First-principles data

1. amorphous Ta₂O₅ surface bearing 4.7 OH groups per nm², reaction HfCp2Cl2 → HfC10H10Cl* + Cl* (HfCp2Cl2 = dichlorobis(cyclopentadienyl)hafnium), 1.27 nm² cell, gas at 10 Pa: transition-state theory on optB88-vdW//r²SCAN+rVV10 (remark: r2SCAN+rVV10 missed its lab check on sticking probabilities; one patch of a glass that a learned potential made; other bonds change too; the product can fall back, so it assumes a further step that takes 1 s; the slab has a lower form; with estimated vibrations) log10 of the site-normalized net reaction rate in s⁻¹ at 150 °C, with competing channels neglected 1.4, log10 of the site-normalized net reaction rate in s⁻¹ at 250 °C, with competing channels neglected 0.8, log10 of the site-normalized net reaction rate in s⁻¹ at 350 °C, with competing channels neglected -1.5, log10 of the site-normalized net reaction rate in s⁻¹ at 450 °C, with competing channels neglected -3.3
2. bare Ru(0001), reaction HfCp(NMe2)3 → C11H22HfN3* + H* (by C-H scission; HfCp(NMe2)3 = (cyclopentadienyl)tris(dimethylamido)hafnium) at a full inhibitor layer of acetic acid (bound by AcOH → C2H3O2* + ½ H2; 7.6 per nm²), 1.57 nm² cell, gas at 10 Pa: transition-state theory on r²SCAN+rVV10 (remark: not checked against measurements; from a constrained structure, not a true saddle; the final products' energy is unknown; the inhibitors move aside, over an unknown barrier; with estimated vibrations) log10 of the site-normalized net reaction rate in s⁻¹ at 150 °C, with competing channels neglected -50.5, log10 of the site-normalized net reaction rate in s⁻¹ at 250 °C, with competing channels neglected -42.2, log10 of the site-normalized net reaction rate in s⁻¹ at 350 °C, with competing channels neglected -36.5
3. clean (110) surface of tungsten, reaction Hf(MeCp)2Me(OMe) → C14H19HfO* + H* (by C-H scission; Hf(MeCp)2Me(OMe) = methoxo(methyl)bis(methylcyclopentadienyl)hafnium) at a full inhibitor layer of (dimethylamino)trimethylsilane (bound by SiMe3(NMe2) → SiC5H14N* + ½ H2; 2.0 per nm²), 1.48 nm² cell, gas at 10 Pa: transition-state theory on r²SCAN+rVV10 (remark: not checked against measurements; assumes that the H is carried off; from a constrained structure, not a true saddle; the inhibitors move aside, over an unknown barrier; the top may be a constrained point on the way into the layer; with estimated vibrations) log10 of the site-normalized net reaction rate in s⁻¹ at 150 °C, with competing channels neglected -6.1, log10 of the site-normalized net reaction rate in s⁻¹ at 250 °C, with competing channels neglected -5.9, log10 of the site-normalized net reaction rate in s⁻¹ at 350 °C, with competing channels neglected -5.7
4. native oxide of Co metal (wurtzite CoO(0001) model, 5.7 bridging OH groups per nm²), reaction Ru(dmbd)(CO)3 → Ru(dmbd)(CO)2* + CO (Ru(dmbd)(CO)3 = tricarbonyl(2,3-dimethylbutadiene)ruthenium), 1.40 nm² cell, gas at 10 Pa: transition-state theory on optB88-vdW//r²SCAN+rVV10 (remark: r2SCAN+rVV10 missed its lab check on sticking probabilities; a lower path may exist; this method nearly closes the oxide's gap) log10 of the site-normalized net reaction rate in s⁻¹ at 150 °C, with competing channels neglected -6.0, log10 of the site-normalized net reaction rate in s⁻¹ at 250 °C, with competing channels neglected -5.2, log10 of the site-normalized net reaction rate in s⁻¹ at 350 °C, with competing channels neglected -4.7, log10 of the site-normalized net reaction rate in s⁻¹ at 450 °C, with competing channels neglected -4.3
5. amorphous SiO₂ surface bearing 4.1 OH groups per nm², reaction MoF6 → MoF5* + F* at a full inhibitor layer of ethanol (bound by EtOH + OH* → C2H5O* + H2O; 3.4 per nm²), 1.45 nm² cell, gas at 10 Pa: transition-state theory on rev-vdW-DF2//r²SCAN+rVV10 (remark: not checked against measurements; one patch of a glass that a learned potential made; the product can fall back, so it assumes a further step that takes 1 s; the slab has a lower form; with estimated vibrations) log10 of the site-normalized net reaction rate in s⁻¹ at 250 °C, with competing channels neglected -14.5, log10 of the site-normalized net reaction rate in s⁻¹ at 400 °C, with competing channels neglected -14.3, log10 of the site-normalized net reaction rate in s⁻¹ at 550 °C, with competing channels neglected -14.1
6. TiN (100), bare, reaction MoO2Cl2 → MoO2Cl* + Cl* at a full inhibitor layer of acetylacetone (enol) (bound by Hacac → C5H7O2* + ½ H2; 3.4 per nm²), less one molecule per cell,, 1.78 nm² cell, gas at 10 Pa: transition-state theory on r²SCAN+rVV10 (remark: not checked against measurements; from a constrained structure, not a true saddle; its electronic state is in doubt; the adsorbed precursor is ionized, so this holds only at about one per cell; the rate leaves out the wait in a deeper state, so may be far too fast; the top may be a constrained point on the way into the layer; with estimated vibrations) log10 of the site-normalized net reaction rate in s⁻¹ at 250 °C, with competing channels neglected 4.2, log10 of the site-normalized net reaction rate in s⁻¹ at 400 °C, with competing channels neglected 4.2, log10 of the site-normalized net reaction rate in s⁻¹ at 550 °C, with competing channels neglected 4.1
7. amorphous Al2O3 with 7.2 OH per nm², reaction O-H* + MoO2Cl2 → O-MoO2Cl* + HCl at a full inhibitor layer of tris(dimethylamino)(methyl)silane (bound by SiMe(NMe2)3 + H* → SiC5H15N2* + C2H7N; 1.8 per nm²), 1.11 nm² cell, gas at 10 Pa: transition-state theory on r²SCAN+rVV10 (remark: not checked against measurements; one patch of a glass that a learned potential made; other bonds change too; the slab has a lower form; with estimated vibrations) log10 of the site-normalized net reaction rate in s⁻¹ at 250 °C, with competing channels neglected 0.3, log10 of the site-normalized net reaction rate in s⁻¹ at 400 °C, with competing channels neglected 0.0, log10 of the site-normalized net reaction rate in s⁻¹ at 550 °C, with competing channels neglected -0.1
8. bare Pt(111), reaction Ru(tmm)(CO)3 → C7H5O3Ru* + H* (by C-H scission; Ru(tmm)(CO)3 = tricarbonyl(trimethylenemethane)ruthenium) at a full inhibitor layer of trimethoxy(propyl)silane (bound by Si(nPr)(OMe)3 → SiC6H15O3* + ½ H2; 1.8 per nm²), 1.67 nm² cell, gas at 10 Pa: transition-state theory on r²SCAN+rVV10 (remark: not checked against measurements; an unconfirmed saddle; assumes that the H is carried off; with estimated vibrations) log10 of the site-normalized net reaction rate in s⁻¹ at 150 °C, with competing channels neglected -13.6, log10 of the site-normalized net reaction rate in s⁻¹ at 250 °C, with competing channels neglected -11.4, log10 of the site-normalized net reaction rate in s⁻¹ at 350 °C, with competing channels neglected -9.8
9. bare Cu(111), reaction Ta(NMe2)5 → Ta(NMe2)4* + NMe2* (Ta(NMe2)5 = pentakis(dimethylamido)tantalum) at a full inhibitor layer of acetic acid (bound by AcOH → C2H3O2* + ½ H2; 6.7 per nm²), 1.48 nm² cell, gas at 10 Pa: transition-state theory on rev-vdW-DF2//r²SCAN+rVV10 (remark: not checked against measurements; a product has no bond to the surface, and might desorb; a surface atom is drawn up, over an unknown barrier; from a constrained structure, not a true saddle; the inhibitors move aside, over an unknown barrier; the product can fall back, so it assumes a further step that takes 1 s; with estimated vibrations) log10 of the site-normalized net reaction rate in s⁻¹ at 150 °C, with competing channels neglected -34.8, log10 of the site-normalized net reaction rate in s⁻¹ at 250 °C, with competing channels neglected -31.0, log10 of the site-normalized net reaction rate in s⁻¹ at 350 °C, with competing channels neglected -28.4
10. amorphous Si₃N₄ surface with 4.3 NH₂ nm⁻² and 4.3 NH nm⁻², reaction N-H* + HfCp(NMe2)3 → N-Hf(C5H5)(NMe2)2* + HNMe2 (HfCp(NMe2)3 = (cyclopentadienyl)tris(dimethylamido)hafnium) at a full inhibitor layer of 2,2,6,6-tetramethyl-3,5-heptanedione (enol) (bound by Hthd + NH2* → C11H19O2* + NH3; 1.7 per nm²), 1.16 nm² cell, gas at 10 Pa: transition-state theory on HSE06-D3(BJ)//r²SCAN+rVV10 (remark: not checked against measurements; from a constrained structure, not a true saddle; its edge-sharing tetrahedra may be unusually reactive; one patch of a glass that a learned potential made; the final products' energy is unknown; the slab has a lower form; with estimated vibrations) log10 of the site-normalized net reaction rate in s⁻¹ at 150 °C, with competing channels neglected -82.9, log10 of the site-normalized net reaction rate in s⁻¹ at 250 °C, with competing channels neglected -67.9, log10 of the site-normalized net reaction rate in s⁻¹ at 350 °C, with competing channels neglected -57.7
11. a-WO₃ with 4.1 OH/nm² (W native oxide model), reaction O-H* + Ru(EtCp)2 → O-Ru(EtCp)* + EtCpH (Ru(EtCp)2 = bis(ethylcyclopentadienyl)ruthenium), 1.46 nm² cell, gas at 10 Pa: transition-state theory on r²SCAN+rVV10 (remark: this method missed its lab check on sticking probabilities; a lower path may exist; one patch of a glass that a learned potential made) log10 of the site-normalized net reaction rate in s⁻¹ at 150 °C, with competing channels neglected -5.8, log10 of the site-normalized net reaction rate in s⁻¹ at 250 °C, with competing channels neglected -3.8, log10 of the site-normalized net reaction rate in s⁻¹ at 350 °C, with competing channels neglected -2.5, log10 of the site-normalized net reaction rate in s⁻¹ at 450 °C, with competing channels neglected -1.6
12. amorphous TiO₂ surface bearing 4.1 OH groups per nm², reaction O-H* + Ru(EtCp)(NC4H4) → O-Ru(EtCp)* + pyrrole (Ru(EtCp)(NC4H4) = (ethylcyclopentadienyl)(pyrrolyl)ruthenium), 1.46 nm² cell, gas at 10 Pa: transition-state theory on HSE06-D3(BJ)//r²SCAN+rVV10 (remark: r2SCAN+rVV10 missed its lab check on sticking probabilities; one patch of a glass that a learned potential made; with estimated vibrations) log10 of the site-normalized net reaction rate in s⁻¹ at 150 °C, with competing channels neglected -0.2, log10 of the site-normalized net reaction rate in s⁻¹ at 250 °C, with competing channels neglected 2.3, log10 of the site-normalized net reaction rate in s⁻¹ at 350 °C, with competing channels neglected 3.4, log10 of the site-normalized net reaction rate in s⁻¹ at 450 °C, with competing channels neglected 2.9